DFT results

Crystal	Space group	System	Method	Result
ordered W$_{0.75}$Mo$_{0.25}$Se$_2$	No. 187	Ge atom occupying a Se lattice site (GeSe)	r²SCAN+rVV10, against HSE06's band edges	defect-related photoluminescence (PL) peak energy 0.82 eV; classical capture barrier height in the configuration coordinate diagram 0.69 eV
Sr$_3$Al$_3$N$_5$	No. 2	neutral Al-site vacancy (VAl)	r²SCAN	vacancy-induced change in total magnetic moment 3 Bohr magnetons